{"compound": "the gas-phase dissociative ionization e⁻ + Si(NHtBu)2 → Si(NHtBu) + NHtBu⁺ (rearranged) + 2 e⁻", "method": "ωB97M-V//ωB97X-D3(BJ)", "remark": "not checked against measurements", "minimum energy thermochemically required for the reaction at 0 K [eV]": 8.95}
{"compound": "gas-phase dissociative ionization e⁻ + Hdmamp → CH3C(CH2)(CH3)OH⁺ (rearranged) + NMe2 + 2 e⁻", "system": "parent molecule: 1-dimethylamino-2-methyl-2-propanol", "method": "r2SCAN-D4//ωB97X-D3(BJ)", "minimum energy thermochemically required for the reaction at 0 K [eV]": 8.84}